DFT results

When a (1 1 0)-oriented surface of NiCuAl₂ (No. 123) (4.1 Å film) is calculated with PBEsol (remark: doubtful: it includes the strain energy of another functional's geometry), the surface energy is 1.54 J/m2.
When the (110) surface of ScNbSi4 (F222) (6.4 Å film) is calculated with PET-OMat-S (machine-learned potential), the surface energy is 1.83 J/m2.
We ran SevenNet-l3i5 (machine-learned potential) on the (101) surface of Ba3Sc2O6 (I4/mmm) (8.1 Å film) and found that its surface energy is 0.64 J/m2.
We ran PBE on the (10-10) surface of TiSiC2 (P63mc) (14.0 Å film) and found that its surface energy is 1.90 J/m2.